With r²SCAN+rVV10, we obtain for C₈H₄O₄Sn (space group C2) an elastic constant (C46) of -2.0 GPa. Calculations on ZrPt₅ (space group Cmmm) with DFT (r2SCAN) yield an elastic constant (C11) of 324 GPa, an elastic constant (C12) of 203 GPa, an elastic constant (C13) of 201 GPa, an elastic constant (C22) of 325 GPa, an elastic constant (C23) of 198 GPa and an elastic constant (C33) of 323 GPa. Calculations on UNiGe (space group Pnma) with DFT (r2SCAN) yield an elastic constant (C44) of 64.0 GPa, an elastic constant (C55) of 70.3 GPa and an elastic constant (C66) of 70.0 GPa. With r²SCAN+rVV10, we obtain for Zn₃In₂Te₆ (space group R3) an elastic constant (C15) of -0.5 GPa. Calculations on BaAgAs (space group P6̄m2) with r²SCAN+rVV10 yield an elastic constant (C11) of 117 GPa, an elastic constant (C12) of 43.6 GPa, an elastic constant (C13) of 21.6 GPa, an elastic constant (C33) of 85.0 GPa and an elastic constant (C44) of 24.4 GPa. Calculations on Cs₂TlPaS₄ (space group P2/m) with r²SCAN+rVV10 yield an elastic constant (C44) of 21.4 GPa, an elastic constant (C55) of 12.7 GPa, an elastic constant (C66) of 18.9 GPa, an elastic constant (C15) of 0.3 GPa, an elastic constant (C25) of 7.5 GPa and an elastic constant (C35) of -1.7 GPa. With r²SCAN+U, we obtain for AgNiRuF₆ (space group P3̄1c) an elastic constant (C11) of 101 GPa, an elastic constant (C12) of 63.0 GPa, an elastic constant (C13) of 47.0 GPa, an elastic constant (C33) of 53.4 GPa, an elastic constant (C44) of 16.8 GPa and an elastic constant (C15) of 3.5 GPa. Calculations on Li₄UF₈ (space group Pnma) with r²SCAN+U yield an elastic constant (C44) of 35.6 GPa, an elastic constant (C55) of 27.9 GPa and an elastic constant (C66) of 42.0 GPa. Calculations on La₆AgSn (space group I4/mmm) with DFT (r2SCAN) yield an elastic constant (C11) of 64.2 GPa, an elastic constant (C12) of 23.8 GPa, an elastic constant (C13) of 30.6 GPa, an elastic constant (C33) of 51.9 GPa, an elastic constant (C44) of 20.0 GPa and an elastic constant (C66) of 13.2 GPa. Calculations on CaAg2RhF8 (space group P2/m) with DFT (r2SCAN) yield an elastic constant (C44) of 17.5 GPa, an elastic constant (C55) of 18.6 GPa, an elastic constant (C66) of 25.9 GPa, an elastic constant (C15) of -7.9 GPa, an elastic constant (C25) of -1.4 GPa and an elastic constant (C35) of -0.1 GPa. With DFT (r2SCAN), we obtain for Sr₂IrPt₃Al₄ (space group P4̄m2) an elastic constant (C11) of 167 GPa, an elastic constant (C12) of 80.3 GPa, an elastic constant (C13) of 87.9 GPa, an elastic constant (C33) of 149 GPa, an elastic constant (C44) of 48.4 GPa and an elastic constant (C66) of 46.0 GPa. With DFT (r2SCAN), we obtain for CrCoP2 (space group P21/m) an elastic constant (C11) of 278 GPa, an elastic constant (C12) of 77.2 GPa, an elastic constant (C13) of 84.4 GPa, an elastic constant (C22) of 209 GPa, an elastic constant (C23) of 66.1 GPa and an elastic constant (C33) of 205 GPa. Calculations on La₄Au (space group I4/m) with DFT (r2SCAN) yield an elastic constant (C11) of 40.0 GPa, an elastic constant (C12) of 22.8 GPa, an elastic constant (C13) of 18.0 GPa, an elastic constant (C33) of 60.2 GPa, an elastic constant (C44) of 18.5 GPa and an elastic constant (C66) of 15.6 GPa. Calculations on Al₁₉CrO₃₀ (space group P1) with r²SCAN+U yield an elastic constant (C45) of 3.2 GPa, an elastic constant (C46) of 2.5 GPa and an elastic constant (C56) of 20.5 GPa. Calculations on Sc₃Ru₃SiAs₂ (space group P6̄2m) with DFT (r2SCAN) yield an elastic constant (C11) of 307 GPa, an elastic constant (C12) of 111 GPa, an elastic constant (C13) of 99.6 GPa, an elastic constant (C33) of 280 GPa and an elastic constant (C44) of 94.3 GPa. With r²SCAN+rVV10, we obtain for SrSn₃Te₄ (space group Cmmm) an elastic constant (C11) of 79.1 GPa, an elastic constant (C12) of 6.4 GPa, an elastic constant (C13) of 46.3 GPa, an elastic constant (C22) of 118 GPa, an elastic constant (C23) of 5.7 GPa and an elastic constant (C33) of 76.9 GPa. Calculations on BaAg₂ZrF₈ (space group P2/m) with DFT (r2SCAN) yield an elastic constant (C44) of 9.5 GPa, an elastic constant (C55) of 12.8 GPa, an elastic constant (C66) of 13.2 GPa, an elastic constant (C15) of -7.9 GPa, an elastic constant (C25) of -7.1 GPa and an elastic constant (C35) of -13.0 GPa. Calculations on NiGaSi (space group P4/nmm) with DFT (r2SCAN) yield an elastic constant (C11) of 217 GPa, an elastic constant (C12) of 105 GPa, an elastic constant (C13) of 121 GPa, an elastic constant (C33) of 197 GPa, an elastic constant (C44) of 66.9 GPa and an elastic constant (C66) of 41.7 GPa. Calculations on CoNi₈Rh₄ (space group C2/m) with DFT (r2SCAN) yield an elastic constant (C11) of 366 GPa, an elastic constant (C12) of 176 GPa, an elastic constant (C13) of 132 GPa, an elastic constant (C22) of 292 GPa, an elastic constant (C23) of 191 GPa and an elastic constant (C33) of 356 GPa. With DFT (r2SCAN), we obtain for Sr₂Ta₂O₇ (space group Cmc2₁) an elastic constant (C11) of 361 GPa, an elastic constant (C12) of 72.9 GPa, an elastic constant (C13) of 111 GPa, an elastic constant (C22) of 155 GPa, an elastic constant (C23) of 47.8 GPa and an elastic constant (C33) of 247 GPa. Calculations on ZrFe₂B₂ (space group I4/mmm) with DFT (r2SCAN) yield an elastic constant (C11) of 346 GPa, an elastic constant (C12) of 243 GPa, an elastic constant (C13) of 95.4 GPa, an elastic constant (C33) of 442 GPa, an elastic constant (C44) of 163 GPa and an elastic constant (C66) of 238 GPa. With DFT (r2SCAN), we obtain for Sc₃GaC (space group Pm3̄m) an elastic constant (C11) of 248 GPa, an elastic constant (C12) of 37.2 GPa and an elastic constant (C44) of 86.5 GPa. Calculations on Mn4CuZnN2 (space group Amm2) with DFT (r2SCAN) yield an elastic constant (C44) of 89.4 GPa, an elastic constant (C55) of 79.3 GPa and an elastic constant (C66) of 74.8 GPa. With DFT (r2SCAN), we obtain for BaCu2F8 (space group C2) an elastic constant (C46) of -2.0 GPa. With DFT (r2SCAN), we obtain for CaAs₂ (space group P2₁/m) an elastic constant (C44) of 38.8 GPa, an elastic constant (C55) of 23.7 GPa, an elastic constant (C66) of 41.1 GPa, an elastic constant (C15) of -7.5 GPa, an elastic constant (C25) of 4.3 GPa and an elastic constant (C35) of -5.1 GPa. Calculations on BaLa₃Ti₄O₁₂ (space group P1) with r²SCAN+U yield an elastic constant (C44) of 86.3 GPa, an elastic constant (C55) of 65.2 GPa, an elastic constant (C66) of 82.3 GPa, an elastic constant (C14) of -2.0 GPa, an elastic constant (C15) of -0.9 GPa and an elastic constant (C16) of -6.3 GPa. With DFT (r2SCAN), we obtain for HfZn₂In (space group P4/mmm) an elastic constant (C11) of 185 GPa, an elastic constant (C12) of 71.8 GPa, an elastic constant (C13) of 70.1 GPa, an elastic constant (C33) of 165 GPa, an elastic constant (C44) of 71.6 GPa and an elastic constant (C66) of 77.0 GPa. Calculations on NiSnF4 (space group P-1) with r²SCAN+U yield an elastic constant (C44) of 31.8 GPa, an elastic constant (C55) of 39.3 GPa, an elastic constant (C66) of 37.8 GPa, an elastic constant (C14) of -4.5 GPa, an elastic constant (C15) of 8.8 GPa and an elastic constant (C16) of -4.6 GPa. Calculations on La₂Rh₄IrB₄ (space group Fmmm) with DFT (r2SCAN) yield an elastic constant (C44) of 81.0 GPa, an elastic constant (C55) of 97.4 GPa and an elastic constant (C66) of 89.8 GPa. Calculations on TaVCo₂ (space group P4/mmm) with DFT (r2SCAN) yield an elastic constant (C11) of 309 GPa, an elastic constant (C12) of 148 GPa, an elastic constant (C13) of 161 GPa, an elastic constant (C33) of 320 GPa, an elastic constant (C44) of 107 GPa and an elastic constant (C66) of 110 GPa. Calculations on Zn₂P₄O₁₂·8H₂O (space group P1̄) with DFT (r2SCAN) yield an elastic constant (C11) of 74.6 GPa, an elastic constant (C12) of 27.7 GPa, an elastic constant (C13) of 20.8 GPa, an elastic constant (C22) of 59.1 GPa, an elastic constant (C23) of 33.3 GPa and an elastic constant (C33) of 55.2 GPa. Calculations on Ca(AsF₆)F (space group P1̄) with DFT (r2SCAN) yield an elastic constant (C45) of -2.7 GPa, an elastic constant (C46) of 3.5 GPa and an elastic constant (C56) of -1.5 GPa.